compound  system  method  remark  result
amorphous SiOCN network in which 11% of the atoms are hydrogen (simulation cell Si$_{40}$O$_{40}$N$_{18}$C$_{10}$H$_{14}$)  one CO2 molecule, most stable site in a single supercell, center 3.1 Å from the nearest unperturbed host atom, shortest guest–host distance d(O–H) = 2.70 Å, static  r2SCAN+rVV10  the glass is a bond-switching model; for the intact gas, which may also react with the glass  harmonic wavenumber of the guest with the glass held still (highest mode) 2410 cm-1; harmonic wavenumber of the guest with the glass held still (2nd highest mode) 1350 cm-1; harmonic wavenumber of the guest with the glass held still (3rd highest mode) 640 cm-1; harmonic wavenumber of the guest with the glass held still (4th highest mode) 640 cm-1; harmonic wavenumber of the guest with the glass held still (5th highest mode) 90 cm-1; harmonic wavenumber of the guest with the glass held still (6th highest mode) 80 cm-1
P21/c HfO$_2$ with 6.25% Sr on the cation sublattice, 3.12% compensating vacancies on the O sublattice and sequential dopant filling of adjacent (010) cation planes (indexed in the polar cell)  no applied stress or strain, modeled with a Hf$_{30}$Sr$_2$O$_{62}$ cell  r2SCAN+rVV10  -  mean Born effective charge of Sr 2.61 e; mean Born effective charge of Hf 5.07 e; mean Born effective charge of O -2.54 e
gas-phase dissociation WOCl4(NCMe) → WOCl4 + MeCN  NCMe: acetonitrile  PBE0-D3(BJ)//ωB97X-D3(BJ)  not checked against measurements  bond dissociation energy at 0 K 0.68 eV
low-density amorphous structure of InGaZnO$_4$ at 4.75 grams per cubic centimetre  In atom (bonded to 5 O; 3.48 Å from the defect) at interstitial H (charge -1; as H on metal; nearest metals In at 1.8 Å, Ga at 2.7 Å, Zn at 2.8 Å, Ga at 3.1 Å and In at 3.3 Å)  DFT (r2SCAN)  not checked against measurements; a learned potential made the glass; usually not the lowest form at this charge; without the cell's charged background, about 0.2 eV higher per unit of positive charge; with the core hole its sign may differ  initial-state In 1s binding-energy shift (relative to its element's mean in the defect-free film) 0.00 eV; initial-state In 1s binding-energy shift (relative to the same atom without the defect) 0.09 eV